DFT results

| crystal | case | method | remark | initial-state O 1s core-level shift (CLS) from the mean O binding energy in the defect-free film [eV] | initial-state oxygen 1s core-electron binding energy minus that of the same atom without the defect [eV] |
|---|---|---|---|---|---|
| InGaZnO$_4$ in the amorphous phase | O atom (bonded to 2 Ga and 1 Zn; 3.48 Å from the defect) at interstitial H (charge -1; as a hydroxyl; nearest metals Zn at 2.4 Å, Ga at 2.7 Å, In at 2.8 Å, In at 2.9 Å and Zn at 3.3 Å) | DFT (r2SCAN) | not checked against measurements; a learned potential made the glass; metals trap two of the electrons, and in HSE06 such forms are almost never as stable as charge +1; includes a lasting rearrangement of the glass; without the cell's charged background, about 0.2 eV higher per unit of positive charge; with the core hole its sign may differ | -0.17 | 0.15 |